Calculated properties

1. wurtzite BeO (P63mc), Ce on Be's site: r2SCAN (remark: may be far off, from a poor partition) Bader charge of the Ce atom in charge state +2 2.31 e, Bader charge of the Ce atom in charge state +1 1.98 e, Bader charge of the Ce atom in charge state 0 1.48 e, Bader charge of the Ce atom in charge state -1 0.99 e, Bader charge of the Ce atom in charge state -2 1.05 e, Bader charge of the Ce atom in charge state -3 0.99 e